Calculated properties

TaCrC (space group P3m1) was studied in PET-OMat-S (machine-learned potential), where its lowest optical phonon frequency at Γ (imaginary shown as negative) equals 169.6 1/cm.

KCaIrH6 (space group F-43m) was studied in PBEsol (remark: without LO-TO splitting), where its highest-frequency Γ mode without LO–TO splitting equals 2017 1/cm.

CaRhGa (space group P4/nmm) was studied in MACE-MPA-0 (machine-learned potential), where its lowest optical phonon frequency at Γ (imaginary shown as negative) equals 98.57 1/cm.

Within LDA, BaAu2Te2 (space group P-3m1) is found to have a computed band-gap energy of 0.00 eV.